Calculated properties

compound, symmetry, method, result
Sr₂Pd₂Bi, No. 71, r2SCAN+rVV10, resistivity times mean free path along worst axis 377 ×10⁻¹⁶ Ω m²
BaNiRhP₂, No. 119, r²SCAN, "electrons per atom (filled shells, Ba 5p) 6.0; band centre from the Fermi level (filled shells, Ba 5p) -13.98 eV; electrons per atom (filled shells, Ni 3d) 8.9; band centre from the Fermi level (filled shells, Ni 3d) -2.44 eV; electrons per atom (filled shells, Rh 4d) 8.4; band centre from the Fermi level (filled shells, Rh 4d) -3.74 eV"
La₄AgSnO, No. 63, r²SCAN, mean Bader charge (La) 1.33 e; mean Bader charge (Ag) -1.85 e; mean Bader charge (Sn) -2.01 e; mean Bader charge (O) -1.45 e
BaIn₂Ge₂, No. 62, r²SCAN, plasma frequency 1.15 eV; rms Fermi velocity 4.18 ×10⁵ m/s; resistivity times mean free path 170 ×10⁻¹⁶ Ω m²; lowest plasma frequency 0.87 eV; highest plasma frequency 1.43 eV; resistivity times mean free path along best axis 114 ×10⁻¹⁶ Ω m²
TlGdW₂O₈, No. 15, r²SCAN, mean Bader charge (Tl) 0.85 e; mean Bader charge (Gd) 2.27 e; mean Bader charge (W) 3.07 e; mean Bader charge (O) -1.16 e
C₁₄H₁₅BrO₄S, No. 2, r2SCAN+rVV10, energy above hull 223 meV/atom; cohesive energy 4.77 eV/atom; density 1.73 g/cm³
Mg₆InGa₆, No. 71, r²SCAN, mean Bader basin volume (Mg) 8.5 Å³; mean Bader basin volume (In) 31.9 Å³; mean Bader basin volume (Ga) 28.9 Å³
Y₃Cu, No. 62, r²SCAN, states at the Fermi level per eV per atom of its element (Y 4d) 1.06; states at the Fermi level per eV per atom of its element (Cu 3d) 0.078
GaTiTaO₆, No. 102, r²SCAN, shear modulus 116 GPa; Young's modulus 298 GPa; Poisson ratio 0.29; density 6.81 g/cm³; hydrostatic bulk modulus 233 GPa; universal anisotropy index 1.2
Sc₂Mg₂AgAu₂Zn, No. 115, r²SCAN, energy of formation -0.56 eV/atom
Na₃Np₃SnS₈, No. 166, r²SCAN, magnetisation 0.36 T; spin polarisation at Fermi level 73 %
Na₃CeMn₂Se₆, No. 12, r²SCAN, site moments (Ce) 0.37 μB; site moments (Mn) 4.21 μB